Calculated properties

According to DFT (r2SCAN), monoclinic TiPt2Zn3 (space group C2/m, #12) has a Drude plasma frequency of 3.07 eV, a √⟨v_F²⟩ of 4.31 ×10⁵ m/s, a ρ0λ product of 23.6 ×10⁻¹⁶ Ω m², a ħω_p,min of 1.80 eV, a maximum plasma frequency of 4.24 eV and a ρ × λ (best axis) of 13.3 ×10⁻¹⁶ Ω m².
At the r2SCAN+rVV10 level, monoclinic KTlBe2Cl6 (space group C2/c, #15) shows a cell volume per atom of 27.2 Å3/atom.